Computed values

When orthorhombic LiCe2HfS5 (space group Cmc2_1) is calculated with r2SCAN, the principal EFG component Vzz at the Li site is 0.20 ×10²¹ V/m², the asymmetry parameter of the electric field gradient at Li is 0.14, the abs(CQ) for Li is 0.191 MHz, the max. NQR freq. (Li) is 0.096 MHz, the principal EFG component Vzz at the Hf site is -14.1 ×10²¹ V/m² and the asymmetry parameter of the electric field gradient at Hf is 0.09.
We ran r2SCAN+rVV10 on rhombohedral Ba8RhP3Br4 (space group R-3m) and found that its principal EFG component Vzz at the Rh site is -0.41 ×10²¹ V/m², its asymmetry parameter of the electric field gradient at Rh is 0.00, its principal EFG component Vzz at the P site is 1.53 ×10²¹ V/m² and its asymmetry parameter of the electric field gradient at P is 0.07.